Computed values

aqueous [PO2(OH)2]⁻, tetrahedral, singlet by B3LYP-D4/C-PCM with 12 explicit outer waters -> ⟨r(P–O_oxo)⟩ 1.511 Å, average P–O distance to the hydroxo ligands 1.593 Å, mean number of hydrogen bonds accepted from the solute by outer-shell water molecules 2, mean number of hydrogen bonds donated to the solute by outer-shell water molecules 7
[PO4]³⁻ dissolved in water, tetrahedral shape, 2S + 1 = 1 by B3LYP-D4/C-PCM with 12 explicit outer waters -> ⟨r(P–O_oxo)⟩ 1.552 Å, mean number of hydrogen bonds accepted from the solute by outer-shell water molecules 0.0, mean number of hydrogen bonds donated to the solute by outer-shell water molecules 11.7